1. P21/c monoclinic phase of Hf0.5Zr0.5O2 with Sc dopants on 9.38% of cation sites and P co-dopants on 9.38%, cell and ions relaxed to zero stress, single Hf13Zr13Sc3P3O64 SQS cell: r²SCAN+rVV10 effective CN of Sc 5.8, mean bond length of scandium atoms 2.106 Å, effective CN of Hf 6.3, mean bond length of hafnium atoms 2.107 Å, effective CN of Zr 6.4, mean bond length of zirconium atoms 2.128 Å